oxidation of the Si-Ge bond of SiH3-GeH3, a molecular model of SiGe, by CH₃C(O)OOH with HF in aqueous solution, 3 additional explicit water molecules, 1 M preassociated etchant, single-step oxidation by ωB97M-V/SMD//B3LYP-D4 (remark: this method missed its lab check) -> electronic energy of the reactant complex relative to the separated reactants -21.3 kJ/mol, electronic energy of the transition state relative to the separated reactants (Si-O forms, Ge-O forms, Si-Ge breaks, O-O breaks and 2 H transfers) 69.9 kJ/mol, electronic energy of the product complex relative to the separated reactants -461.6 kJ/mol
Ge–Ge bond rupture on H₂O attack in aqueous medium (germanium represented by the cluster GeH2(GeH3)–GeH3), cluster-continuum, 1 added explicit waters, pure H2O, direct pathway without adduct intermediate by ωB97M-V/SMD//B3LYP-D4 (remark: this method missed its lab check) -> electronic energy of the reactant complex relative to the separated reactants -17.9 kJ/mol, electronic energy of the transition state relative to the separated reactants (Ge-O forms, Ge-Ge breaks and H transfer) 156.0 kJ/mol, electronic energy of the product complex relative to the separated reactants 7.5 kJ/mol